crystal	space group	system	functional	mean density of states in a window of roughly ±0.4 eV centred on E_F [states/eV per atom]
Sr₂PdCuAs₂	#187	neutral Cu on the Pd site (CuPd), supercell size: 24 atoms	HSE06	0.132
Ag₃GaTe₄	#121	P incorporated on the Te sublattice (PTe), 1/16 substitution	LDA	0.582